Crystal, Symmetry, Functional, Remark, Formation energy referenced to the R-3m phases of NaBe4P3 and NaZn4P3 [meV per atom]
Zn3BeNaP3, No. 8, MACE-MPA-0 (machine-learned potential), -, 36.42
Zn3Be5Na2P6, No. 8, HSE06, doubtful: it includes the strain energy of another functional's geometry, 73.72